Calculated properties

optB88-vdW//rev-vdW-DF2 gives Al(CH3)2 adsorbed on Al-terminated γ-TiAl(110) precovered with 4.4 N(CH3)2 per nm² (in-plane cell area 1.37 nm²) (remark: the same calculation in rev-vdW-DF2 missed its lab check on clean surfaces; the layer rearranges into a higher form than its reference, and a lower one may exist) a formation energy (against Al(s), CH4(g) and H2(g)) of 0.64 eV.
ωB97M-V//r2SCAN+rVV10 predicts that the reaction Ge(hfac)* + Hhfac(g) → Ge(hfac)2* + H* (on O) at a top Ge atom (originally bonded to 5 O) on bare rutile GeO2(110) (1.43 nm² cell) (remark: not checked against measurements; a state may be metastable; sensitive to the slab's thickness) has a reaction energy of the ligand's uptake of 0.36 eV.
r2SCAN on HSE06 geometries gives the complex formed by substitutional Ti on the Hf site and Si on the Hf site in tetragonal hafnium(IV) silicate (#141) (charge +1, spin 1/2, about C1 symmetry, nucleus: O with 1 Si at 1.64 Å and 2 Hf at 2.14 to 2.24 Å, 2.54 Å from the atom with the most spin) a net spin on the atom (in its Voronoi cell) of 0.103 electrons.
r2SCAN ΔSCF on r2SCAN+rVV10 geometries gives a surface Pt atom (bonded to 9 Pt, and to C of the adsorbate; 0.2 Å above the adsorbate-free surface's top heavy atom; Pt-Pt 2.77 to 2.91 Å, Pt-adsorbate C 1.84 Å) beside reacted Mo(CO)6 (split into C5MoO5 (on Pt) and CO (on Pt)) on bare Pt(111) (coverage 0.94 per nm²) (remark: its lab check passed, but had no case like this; other products may be lower) a core-level Pt 4f7/2 binding energy (from the Fermi level, calibrated to one measured line) of 72.33 eV, a core-level Pt 4f7/2 binding-energy shift (relative to the substrate's own line) of 1.27 eV, an initial-state part of the Pt 4f7/2 shift (relative to the substrate's own line) of 0.85 eV and a final-state (screening) part of the Pt 4f7/2 shift (relative to the substrate's own line) of 0.42 eV.
TASK gives C replacing O near the interface of an amorphous HfO2 layer on amorphous InGa3Zn2O8 (z = 0.1 Å into amorphous HfO2, with z = 0 at interface 1) (remark: one site in one model; one charge is only metastable; includes a wider rearrangement of the stack; the same calculation in HSE06 missed its lab check) a transition level above valence band of amorphous InGa3Zn2O8 (0/-1) of 3.38 eV.
HSE06 on r2SCAN geometries gives an O atom (bonded to 2 Ga and 1 Zn; 3.31 Å from the defect) at an O vacancy holding one H (charge +1; as H on metal; the missing O was bonded to 2 Ga and 1 Zn; nearest metals Ga at 1.6 Å, Zn at 2.3 Å, Ga at 2.8 Å, Ga at 2.8 Å and Ga at 3.2 Å) in amorphous GaZnO_x (Ga/Zn = 5/1) (remark: such values missed their lab check; a learned potential made the glass) a quadrupole coupling C_Q of ¹⁷O of 6.06 MHz.
hybrid DFT (HSE06) gives an O vacancy near the interface of Al2O3 on SiO2 on Si(001) (2.2 Å inside a-SiO2, from interface 3, the second interface of SiO2 with Al2O3, site with 1 Al + 1 Si neighbours) (remark: one site in one model; one charge is only metastable; this method missed its lab check) a transition level above valence band of Si (+2/0) of -0.64 eV, a transition level below conduction band of Si (+2/0) of 1.77 eV, a transition level above valence band of amorphous Al2O3 (+2/0) of 2.52 eV, a transition level below conduction band of amorphous Al2O3 (+2/0) of 2.91 eV, a transition level above valence band of amorphous SiO2 (+2/0) of 3.01 eV and a transition level below conduction band of amorphous SiO2 (+2/0) of 4.47 eV.
r2SCAN+rVV10//rev-vdW-DF2 predicts that the reaction MoOCl4* → MoOCl3* + Cl* on Si-terminated tetragonal MoSi2(112) precovered with 6.5 Cl per nm² (1.24 nm² cell) (remark: the same calculation in rev-vdW-DF2 missed its lab check on clean surfaces' barriers; the surface itself rearranges; the layer rearranges into a higher form than its reference, and a lower one may exist; an adsorbed state may be short-lived; the saddle has no imaginary mode on a rigid slab; may include a further rebuilding of the surface) has an activation barrier from the adsorbed reactant of 0.63 eV.
r2SCAN + one-dimensional multiphonon theory with HSE06 coupling gives the complex formed by an interstitial H atom and substitutional Sn on the Zn site in wurtzite zinc monoxide (#186) (total magnetization (μB): 1 for q = +2, 0 for q = +1) (remark: one charge is never the lowest (negative U); the pair isn't bound at some charges; from an extrapolated curve; near or past the s-wave limit, so it only shows fast capture; such values missed their lab check badly, and real capture can be far faster) a direct multiphonon capture cross-section at 300 K (electron capture at charge +2) of 3.8e-13 cm².
r2SCAN+rVV10 on rev-vdW-DF2 geometries predicts that an ordered monolayer of the alcohol C10H5F17O (R-OH → RO* + H*, R = 1H,1H,2H,2H-perfluorodecyl, H* on a surface anion) on bare α-Al2O3(1-102) (remark: this kind of calculation missed its lab check) has a packing density with the lowest energy per molecule (out of 2.05, 2.74 and 3.08) of 2.05 molecules/nm².
r2SCAN+rVV10 gives a Ti atom (in C9H21O3Ti; bonded to 3 O, and to 3 O of the surface) of the adsorbed product of the step O-H* + Ti(OiPr)4 → O-Ti(OiPr)3* + iPrOH on OH-terminated m-HfO2(001) (7.6 bridging OH nm⁻²) (coverage 0.95 × 10¹⁴ cm⁻²) (remark: the product may have lower forms) a shortest bond length Ti-O of 1.82 Å, a longest bond length Ti-O of 1.95 Å, a shortest bond length Ti-O (to the surface) of 1.99 Å, a longest bond length Ti-O (to the surface) of 2.15 Å and a height above the adsorbate-free surface's top heavy atom of 0.9 Å.
ωB97X-D3(BJ) predicts that the gas-phase GaF3···SiH2I2 adduct formed prior to ligand exchange to GaF2I and SiH2FI (multiplicity = 1) has a Si-F distance (bond that the reaction forms) of 2.75 Å and a Si-F Mayer bond order (bond that the reaction forms) of 0.08.
DFT (r2SCAN) predicts that a substitutional Tc dopant in diamond (carbon) (total magnetization (μB): 2 for q = +1, 1 for q = 0) has a mass-weighted displacement ΔQ between the charge states (+1/0) of 0.19 amu^½ Å and a largest displacement of an atom between the charge states (+1/0) of 0.01 Å.
PW6B95-D3(BJ)//ωB97X-D3(BJ) predicts that the gas-phase oxidative addition Pt(CH3)2(cod) + CH3CH2I → Pt(C2H5)(CH3)2(cod)I (cod: 1,5-cyclooctadiene) (remark: the same calculation in ωB97M-V missed its lab check on transition metals' reaction enthalpies) has a reaction enthalpy at 298 K of -17.8 kJ/mol.
DFT (r2SCAN) predicts that a Zn atom (bonded to 5 O; 3.04 Å from the defect) at an O vacancy holding two H (charge +2; as one H on metal and a hydroxyl; the missing O was bonded to 1 In and 3 Zn; nearest metals In at 1.9 Å, Zn at 2.2 Å, Zn at 2.2 Å, Zn at 2.3 Å and In at 3.3 Å) in amorphous InZnO_x (In/Zn = 1/3) (remark: such values missed their lab check; a learned potential made the glass) has a quadrupole coupling C_Q of ⁶⁷Zn of -14.9 MHz and a field-gradient asymmetry η of 0.60.
r2SCAN+rVV10//rev-vdW-DF2 predicts that the dissociation step Al(N(CH3)2)2Cl(ad) → Al(N(CH3)2)2(ad) + Cl(ad) on the Al/Ru-terminated RuAl(110) slab (remark: this method puts whole depositions too far uphill; the slab's lower magnetic state isn't used) has a reaction energy (each species adsorbed separately) of 0.46 eV.